Relaxed structures from a DFT study of N on Si's site near the interface of SiO2 on Si(001)

They can include metastable forms and reference structures, such as a clean host or a free molecule. Learned potentials proposed many of the starting structures, and made any amorphous part.

A periodic cell (H12NO172Si331, charge -1), relaxed in HSE06:
516
Lattice="12.1738 12.1738 0 -12.1738 12.1738 0 -0.3008 0.1299 29.8115" pbc="T T T"
O 0.875 8.361 0.003
O 0.959 20.521 0.036
Si 9.373 11.276 0.15
O 5.943 18.292 0.139
Si -2.827 11.342 0.153
O -8.384 13.589 0.231
O 3.803 13.519 0.275
Si 2.454 21.14 0.432
O 5.803 6.726 0.46
Si 2.398 8.751 0.517
O -1.82 10.138 0.513
Si -9.932 13.113 0.549
Si -0.535 7.705 0.621
Si 2.261 13.026 0.589
Si -6.992 14.413 0.613
O -1.693 22.371 0.589
Si -0.322 3.919 0.708
Si -4.758 6.697 0.703
Si 7.163 10.567 0.73
Si -5.102 10.772 0.675
Si 5.28 14.077 0.724
Si 4.462 17.746 0.654
Si -0.455 19.883 0.68
Si -0.285 16.088 0.761
Si -4.71 18.975 0.813
Si -2.664 3.353 0.914
O 9.818 12.601 0.941
Si -2.662 15.523 0.93
O -2.246 12.552 1.037
Si 4.089 4.269 1.215
N 2.958 7.411 1.513
Si 4.571 6.61 1.606
Si 2.343 10.881 1.708
Si -9.81 11.015 1.7
Si 3.501 19.529 1.847
Si 1.048 2.45 1.932
Si -0.077 5.894 1.921
Si -5.012 8.714 1.923
Si -1.304 9.467 1.936
Si -6.098 12.535 1.934
Si 6.109 12.252 1.962
Si 1.113 14.594 1.962
Si -0.096 18.054 2.01
Si -1.184 21.66 1.993
Si -3.777 5.047 2.058
Si 7.397 8.69 2.132
Si 4.824 15.92 2.067
Si -3.882 17.16 2.085
Si -2.509 13.632 2.246
Si 9.617 13.617 2.211
Si 1.879 6.834 2.89
Si 2.925 3.294 3.087
Si -7.969 11.661 3.129
Si -6.859 8.063 3.24
Si 0.497 10.46 3.16
Si 4.184 11.503 3.159
Si -5.791 16.385 3.241
Si 0.59 22.627 3.204
Si -3.165 9.135 3.337
Si 2.928 15.304 3.314
Si 1.754 18.823 3.278
Si -0.627 1.794 3.43
Si -1.902 5.591 3.375
Si 5.591 7.848 3.383
Si 6.638 16.495 3.416
Si -1.976 17.746 3.381
Si -4.366 12.938 3.46
Si 7.801 12.877 3.455
Si -0.592 14.006 3.476
Si -2.976 21.351 3.472
Si 1.18 8.576 4.435
Si -8.602 13.551 4.443
Si 2.467 5.094 4.486
Si -6.179 6.223 4.636
Si 4.789 9.714 4.592
Si -7.406 9.88 4.611
Si 3.565 13.375 4.556
Si 1.163 20.742 4.569
Si -1.267 3.716 4.669
Si -2.512 7.377 4.741
Si -3.737 11.011 4.662
Si 8.485 11.023 4.736
Si -0.048 12.148 4.721
Si -4.966 14.775 4.736
Si -1.295 15.903 4.706
Si 2.379 17.092 4.722
Si -5.987 18.214 4.722
Si -0.025 24.33 4.727
Si 7.224 14.692 4.788
Si -2.457 19.52 4.816
Si 0.618 4.424 5.901
Si -0.602 7.992 5.946
Si 2.947 9.155 5.936
Si -10.343 12.888 5.946
Si 4.251 5.565 5.97
Si -4.358 6.762 6.046
Si -9.209 9.208 5.97
Si 6.611 10.35 6
Si -5.57 10.407 6.007
Si -1.909 11.587 6.036
Si 1.792 12.797 6.012
Si 5.349 14.019 6.011
Si -6.819 14.066 5.961
Si 4.212 17.73 6.033
Si -3.077 3.111 6.067
Si 10.306 11.61 6.086
Si -3.108 15.281 6.069
Si 0.535 16.503 6.051
Si -4.273 18.887 6.141
Si -0.596 20.161 6.054
Si 1.189 2.558 7.283
Si -0.04 6.167 7.33
Si 3.589 7.358 7.341
Si -9.795 11.047 7.333
Si -6.191 12.249 7.342
Si -7.392 15.886 7.337
Si -3.73 4.93 7.4
Si -4.951 8.589 7.391
Si 7.235 8.561 7.415
Si -1.258 9.771 7.368
Si 2.379 10.97 7.351
Si 6.004 12.195 7.357
Si -2.5 13.433 7.379
Si 9.7 13.456 7.406
Si 1.155 14.644 7.36
Si 4.789 15.867 7.367
Si -0.029 18.324 7.415
Si 3.593 19.564 7.37
Si -1.269 21.956 7.427
Si -3.671 17.071 7.473
Si -0.627 1.932 8.696
Si 2.98 3.112 8.71
Si -1.869 5.547 8.707
Si 1.774 6.743 8.712
Si 5.4 7.948 8.749
Si -3.097 9.161 8.734
Si 0.551 10.405 8.73
Si -7.986 11.61 8.722
Si 4.188 11.583 8.726
Si -4.348 12.84 8.707
Si 7.842 12.827 8.715
Si -0.67 14.045 8.731
Si 2.971 15.269 8.729
Si -5.565 16.467 8.736
Si 6.616 16.46 8.742
Si 0.565 22.618 8.732
Si -6.758 7.959 8.756
Si -1.845 17.7 8.788
Si 1.792 18.927 8.753
Si -3.108 21.337 8.775
Si -0.048 0.108 10.078
Si -1.252 3.728 10.084
Si 2.387 4.921 10.088
Si -2.511 7.322 10.101
Si 1.141 8.56 10.065
Si -7.374 9.793 10.089
Si 4.799 9.776 10.097
Si -3.721 11.016 10.061
Si 8.455 11.019 10.091
Si -0.06 12.236 10.093
Si -8.601 13.45 10.069
Si 3.575 13.429 10.073
Si 7.245 14.643 10.096
Si -4.937 14.654 10.096
Si -1.241 15.865 10.124
Si 2.396 17.088 10.107
Si -6.175 18.28 10.117
Si 6.006 18.28 10.117
Si -2.513 19.495 10.136
Si 1.149 20.762 10.072
Si -3.092 3.117 11.439
Si -0.677 7.939 11.433
Si 2.961 9.147 11.423
Si -9.203 9.159 11.425
Si -5.542 10.411 11.431
Si 6.623 10.409 11.444
Si -1.903 11.637 11.43
Si 10.285 11.662 11.427
Si -6.772 14.037 11.432
Si 5.404 14.026 11.431
Si -0.669 20.128 11.441
Si 0.588 4.298 11.456
Si 4.181 5.509 11.503
Si -4.333 6.687 11.481
Si 1.759 12.842 11.464
Si -10.41 12.86 11.463
Si -3.103 15.287 11.454
Si 0.598 16.456 11.477
Si 4.193 17.677 11.51
Si -4.345 18.862 11.495
Si -1.33 9.776 12.743
Si -9.826 10.981 12.747
Si -1.321 21.97 12.742
Si -0.021 6.118 12.793
Si 3.541 7.356 12.838
Si -4.967 8.559 12.754
Si 7.198 8.56 12.769
Si 2.343 10.967 12.751
Si -6.161 12.234 12.805
Si 6.006 12.23 12.816
Si -2.487 13.476 12.803
Si 9.692 13.49 12.807
Si -7.362 15.825 12.838
Si 4.819 15.815 12.838
Si -0.019 18.293 12.791
Si 3.547 19.534 12.831
Si 1.199 2.501 12.877
Si -3.713 4.87 12.897
Si 1.208 14.657 12.887
Si -3.72 17.047 12.907
Si -6.78 7.987 14.134
Si 5.384 7.985 14.148
Si -3.171 9.206 14.095
Si 9.005 9.217 14.089
Si 0.512 10.321 14.072
Si -8.015 11.563 14.109
Si 4.148 11.556 14.119
Si 0.52 22.509 14.07
Si -0.664 1.915 14.196
Si -1.805 5.518 14.167
Si 1.747 6.701 14.237
Si -4.334 12.925 14.15
Si 7.838 12.929 14.15
Si -0.667 14.072 14.191
Si -1.807 17.697 14.167
Si 1.753 18.876 14.227
Si -9.116 15.196 14.281
Si 3.068 15.183 14.285
Si -5.592 16.407 14.271
Si 6.592 16.397 14.264
Si -2.445 7.409 15.413
Si -3.794 11.066 15.424
Si 8.38 11.071 15.425
Si -0.091 12.144 15.401
Si -2.452 19.592 15.409
Si -0.085 24.334 15.399
Si -6.185 6.17 15.46
Si -7.383 9.788 15.517
Si 4.777 9.782 15.532
Si -6.198 18.345 15.483
Si 1.067 20.722 15.535
Si -1.243 3.721 15.624
Si 2.5 4.897 15.601
Si 1.063 8.544 15.55
Si -8.569 13.276 15.613
Si 3.6 13.267 15.628
Si -1.241 15.886 15.609
Si 2.511 17.071 15.587
Si -5.021 14.569 15.738
Si 7.148 14.563 15.746
Si -4.223 6.599 16.627
Si -4.227 18.781 16.635
Si -1.877 11.421 16.708
Si 10.299 11.436 16.701
Si -9.319 9.344 16.792
Si 2.845 9.338 16.821
Si -5.724 10.923 16.763
Si 6.445 10.917 16.761
Si -10.381 12.265 16.788
Si 1.781 12.258 16.796
Si -3.283 3.562 16.869
Si 0.684 4.311 16.936
Si -0.911 8.445 16.879
Si -3.277 15.74 16.862
Si 0.69 16.481 16.91
Si -0.91 20.634 16.857
Si 4.307 5.565 17.012
Si -6.632 13.216 16.997
Si 5.537 13.201 17.014
Si 4.323 17.746 16.988
O -3.872 5.074 17.102
O -3.861 17.254 17.094
O -1.422 9.942 17.242
O -1.413 22.131 17.229
O -9.826 10.81 17.291
O 2.337 10.808 17.316
O 0.383 17.923 17.596
O 0.406 5.738 17.662
H -7.373 16.502 17.687
H 4.814 16.516 17.678
O -4.323 7.628 17.888
H -2.119 12.304 17.879
H 10.058 12.315 17.876
O -4.33 19.797 17.908
O 3.105 20.585 18.131
O 1.052 3.301 18.164
O 3.082 8.396 18.159
O -5.294 10.146 18.159
O 6.863 10.136 18.156
O -10.893 12.901 18.196
O 1.252 12.915 18.19
O 1.064 15.497 18.158
O -2.955 3.113 18.41
O -0.82 7.82 18.386
O -2.947 15.296 18.405
O -0.823 20.006 18.362
Si 4.166 19.458 18.639
Si 4.14 7.267 18.677
Si -5.134 8.669 18.807
Si 7.012 8.663 18.812
Si -0.471 18.512 18.827
Si -0.477 6.329 18.874
Si 1.58 2.057 19.041
O -1.827 5.469 19.018
O 5.533 8.04 18.973
O -6.618 8.053 18.973
Si 1.576 14.242 19.032
O -1.816 17.653 19.005
Si -7.572 13.495 19.214
Si 4.588 13.463 19.239
O 3.184 14.316 19.243
O -8.985 14.337 19.252
Si -2.523 4.136 19.597
Si -2.518 16.325 19.588
O -7.86 11.999 19.812
O 4.297 11.978 19.864
O 3.722 18.856 20.107
O 0.372 6.314 20.231
O 3.716 6.683 20.165
O -4.319 8.811 20.193
O 7.788 8.818 20.215
O 5.586 14.249 20.243
O -6.556 14.268 20.213
O 0.42 18.502 20.153
O 0.756 1.94 20.431
O 0.764 14.147 20.43
O -3.789 16.798 20.438
O -1.428 3.382 20.474
O -3.792 4.594 20.457
O -1.433 15.576 20.48
H -10.06 11.015 20.612
H 2.13 10.948 20.678
O -6.13 17.844 20.817
O 6.067 17.877 20.805
H 2.398 7.924 21.084
O 8.662 11.131 21.143
Si 3.46 11.348 21.131
Si -8.724 11.387 21.068
O -1.595 13.03 21.119
O -4.188 13.593 21.104
O 7.962 13.621 21.121
H 2.416 20.119 21.058
Si -0.662 2.167 21.175
O -3.452 11.112 21.161
O 10.551 13.026 21.152
Si -0.658 14.36 21.168
Si 4.694 6.311 21.432
Si 4.686 18.489 21.38
Si -4.925 4.889 21.542
Si -4.062 9.666 21.543
Si -5.631 14.164 21.534
Si -4.916 17.062 21.537
Si 8.09 9.676 21.55
Si 6.512 14.166 21.563
Si 0.543 19.123 21.633
Si 0.517 6.968 21.698
O 1.699 8.062 21.729
O -7.989 10.089 21.691
Si -3.057 12.585 21.666
Si 9.075 12.59 21.674
O 1.725 20.213 21.717
O 4.223 10.072 21.767
O -0.843 19.84 22.017
O -0.868 7.691 22.074
O -5.438 15.652 22.132
O 6.686 15.666 22.137
O -7.17 7.666 22.197
O 5.056 7.654 22.235
O -8.826 12.534 22.209
O -5.481 9.766 22.293
O 3.342 12.481 22.282
O 3.997 17.344 22.288
O 4.032 5.218 22.418
O 6.721 9.756 22.394
O -2.973 21.189 22.489
O -3.012 9.006 22.559
Si -6.971 9.224 22.583
O 0.776 17.866 22.62
O -0.411 2.636 22.702
O 0.774 5.756 22.733
Si 5.231 9.199 22.665
O -6.322 13.225 22.667
O 5.842 13.225 22.71
O -0.428 14.813 22.703
O -4.422 5.796 22.784
O -4.424 17.979 22.775
O -2.244 4.522 23.207
Si -7.846 13.293 23.239
O -8.255 14.847 23.239
O -2.27 16.688 23.249
Si -1.782 20.39 23.192
Si -1.809 8.215 23.261
O -3.098 12.689 23.278
O 8.997 12.663 23.287
Si 4.321 13.253 23.304
O 3.877 14.801 23.265
Si 3.863 16.372 23.579
Si 3.858 4.212 23.681
Si -1.195 3.474 23.844
Si -3.243 5.605 23.875
Si -1.187 15.659 23.857
Si -3.251 17.811 23.877
O -2.426 19.179 24.049
O -2.451 6.986 24.101
Si 1.048 5.292 24.248
O -7.219 9.398 24.179
Si 1.067 17.481 24.152
O -0.903 21.283 24.218
O 2.407 4.455 24.318
O -0.915 9.084 24.297
O 4.955 9.305 24.264
O 2.44 16.67 24.259
O 11.27 12.342 24.448
O -0.847 12.355 24.509
Si -2.289 13.068 24.615
Si 9.835 13.06 24.6
O -2.078 2.47 24.739
O -0.136 4.299 24.734
O -7.965 12.58 24.693
O -0.1 16.499 24.702
O 5.026 16.689 24.662
O 4.229 12.533 24.765
O -2.03 14.65 24.784
O -7.24 16.641 24.867
O -10.515 11.925 24.957
O 1.143 18.828 25.018
O 1.706 11.879 25.062
O 1.153 6.572 25.201
O 4.771 19.215 25.151
O -3.799 5.084 25.288
O -3.83 17.384 25.31
O 4.691 6.971 25.353
Si -6.772 8.496 25.453
Si 5.377 8.421 25.563
O -5.148 8.514 25.596
Si -11.992 12.073 25.6
O 7.005 8.419 25.687
Si 0.223 12.078 25.675
Si -9.134 12.231 25.759
Si -1.037 21.48 25.828
Si -1.011 9.297 25.911
Si 3.085 12.175 25.87
O -3.099 12.585 25.898
O 9.07 12.595 25.919
Si 4.914 17.774 25.857
Si 4.851 5.536 26.088
O -2.631 21.516 26.072
O -2.604 9.349 26.162
O -0.29 22.849 26.294
O -0.276 10.682 26.362
Si 1.096 19.504 26.481
O 2.226 20.656 26.546
O 0.25 1.21 26.576
Si 1.109 7.282 26.649
Si 8.037 9.241 26.639
Si -4.14 9.257 26.635
O 0.326 13.422 26.616
O -0.344 20.241 26.623
O -0.322 8.061 26.718
O 2.238 8.442 26.674
O -8.911 10.97 26.733
O -9.332 13.522 26.715
O 6.249 17.898 26.74
Si -4.461 5.05 26.756
O 7.444 10.742 26.784
O -4.712 10.758 26.828
O 2.915 13.497 26.797
Si -4.428 17.28 26.8
O 3.654 17.371 26.76
O -7.39 8.965 26.875
O 3.256 10.932 26.901
O -5.934 17.849 26.891
O 4.802 8.958 26.978
O 3.672 5.137 27.11
Si -3.897 12.104 27.196
Si 8.279 12.064 27.201
O -4.598 15.727 27.173
O 7.406 15.702 27.182
Si -8.883 9.453 27.275
Si 3.306 9.392 27.422
Si -10.692 14.022 27.452
Si 1.562 14.043 27.51
O 1.602 3.465 27.56
O 1.357 18.317 27.569
O -4.904 13.233 27.733
O 1.76 15.665 27.652
O -3.506 5.862 27.785
O 1.378 6.13 27.78
O 7.3 13.192 27.791
Si 2.465 17.138 27.82
O -3.482 18.106 27.827
Si 2.373 4.834 28.049
O -4.12 8.451 28.026
O -4.022 20.699 28.075
O 9.308 11.649 28.372
O -2.865 11.774 28.39
Si -4.884 14.71 28.388
Si 7.258 14.68 28.418
Si -3.514 7.156 28.797
O -9.166 9.374 28.864
O -10.926 13.31 28.886
O 1.269 13.335 28.934
Si -3.482 19.383 28.862
O 3.056 9.181 29.018
H -0.281 4.244 29.091
O -6.32 14.851 29.126
H -6.15 10.65 29.226
O 5.856 14.732 29.239
H -0.181 16.463 29.165
O -1.991 7.468 29.305
H 6.074 10.362 29.327
O 3.152 17.345 29.273
O -3.669 14.968 29.41
O 8.501 15.048 29.367
O -1.952 19.653 29.396
O 2.804 4.66 29.601
